Simulation summary

AgBS2 (No. 122) | PBEsol | elastic stiffness constant C33 116.4 GPa | elastic stiffness constant C44 16.01 GPa | maximum zone-centre phonon frequency ω_max of the modelled cell 648.9 cm^-1 | Poisson's ratio (Hill) 0.391 | aggregate compressional wave velocity VP 5.344 km/s | shear sound speed (polycrystalline) 2.258 km/s
Mg2Zn3Se5 (No. 139) | PBEsol | elastic stiffness constant C33 128.2 GPa | elastic stiffness constant C44 39.68 GPa | Poisson's ratio (Hill) 0.264 | aggregate compressional wave velocity VP 4.807 km/s | shear sound speed (polycrystalline) 2.721 km/s | Debye temperature (elastic) 337.1 K